Computed values

| Compound | Symmetry | System | Method | Remark | Result |
|---|---|---|---|---|---|
| zinc-blende GaN | F-43m | interstitial Co | the study of a defect (r2SCAN, against HSE06's band edges) | - | E_form (mid-gap Fermi level, growth conditions favoring the defect) 4.48 eV; interstitial E_f at EF = Eg/2 (elemental chemical potential) 4.37 eV |
| NaGaP | C2/m | - | r2SCAN+rVV10 | - | shear modulus 21 GPa; elastic modulus 55 GPa |
| trigonal ordered Sr₀.₈₇₅Ca₀.₁₂₅Bi₂O₆ | P3̄1m | - | HSE06 hybrid DFT | - | mass per unit volume 6.97 g/cm3; energy relative to competing phases 27 meV/atom |
| rhombohedral Bi₂SrTe₄ | R3̄m | - | r2SCAN+rVV10 | - | cell volume per atom 35.8 Å³ per atom |
| tetragonal SnIn₂MgN₄ | I4̄ | - | r2SCAN meta-GGA | - | calculated min. direct gap 0.70 eV |
| tetragonal indium monosulfide | I4/mmm | point defect Mgᵢ | a hydrogen-like model (on r2SCAN's band mass) | a hydrogen-like estimate | donor ionization energy ΔED from the conduction band edge 0.00 eV; trap depth of the deepest defect level, relative to the nearest band edge 0.00 eV |
| monoclinic Pd₃BaLi₉ | C2/m | - | r2SCAN meta-GGA | - | mass per unit volume 3.59 g/cm3; energy relative to competing phases 18 meV/atom; cohesion energy 2.44 eV atom⁻¹; density of states at the Fermi energy 0.34 per eV per atom |
| rhombohedral Al₂Zr₅C₃ | R3̄m | compare: mixture | DFT (PBEsol) | - | PBEsol equilibrium volume 16.18 Å³ per atom; energy of formation ΔEf (GGA-PBEsol) -0.764 eV atom⁻¹ |
| orthorhombic silicon monotelluride | Cmc2₁ | point defect Va_Te[0] | r2SCAN meta-GGA | - | M_tot(with vacancy) − M_tot(pristine) 0.00 μ_B |
| Ag2InGaSe4 | I-4 | - | r2SCAN+rVV10 | - | formation energy from the elements -0.51 eV atom⁻¹ |
| triclinic Ag₁₆Cu₈NiO₃₂P₇ | P1 | - | r2SCAN meta-GGA | - | bulk modulus B0 80 GPa |
| tetragonal Al₂ZnGeN₄(102) slab | I4̄2m | - | r2SCAN meta-GGA | - | surface energy per unit area 2.30 J m⁻² |
| α-strontium metatantalate(201) slab | - | - | r2SCAN meta-GGA | - | IP 6.01 eV |
| monoclinic Sc₂GeTe₄ | C2/m | - | G0W0 with spin-orbit coupling | - | calculated Eg 0.86 eV |
| rhombohedral CaNaBr₃ | R3̄ | - | r2SCAN+rVV10 | - | shear modulus 9 GPa; elastic modulus 24 GPa |
| monoclinic MoTaCa₂O₆(101̄) slab | P2₁/m | - | r2SCAN+U | - | surface energy per unit area 1.36 J m⁻² |
| cubic Ru₇W | Fm3̄m | - | r2SCAN meta-GGA | - | shear modulus 170 GPa; elastic modulus 436 GPa |
| orthorhombic strontium bismuth tantalate | Cmc2₁ | - | HSE06 hybrid DFT | - | min[E_CB2(k) − E_CB1(k)] for k near the CBM (HSE06, up to 5 eV) 0.03 eV |
| Li4Ni3MnFe2W2O16 | Cm | (010) surface | r2SCAN+U | - | E_ads(NH₃) on a metal or metalloid ion -1.24 eV |
| trigonal Ga₂SrGe₂ | P3̄m1 | - | r2SCAN meta-GGA | - | formation energy from the elements -0.39 eV atom⁻¹ |
| tetragonal ordered Mg₀.₅Hg₀.₅Te | I4̄2d | point defect Va_Hg[0] | r2SCAN meta-GGA | - | M_tot(with vacancy) − M_tot(pristine) 0.00 μ_B |
| trigonal AlCu₈Si₂(011̄1) slab | P3̄m1 | - | r2SCAN meta-GGA | - | electron work function 4.53 eV |
| monoclinic TiSi₂O₆ | C2/c | - | r2SCAN+rVV10 | - | magnetic moment per atom 0.00 μB per atom |
| La8CuGa7O24 | P-1 | - | HSE06 hybrid DFT | - | mass per unit volume 7.21 g/cm3; energy relative to competing phases 30 meV/atom |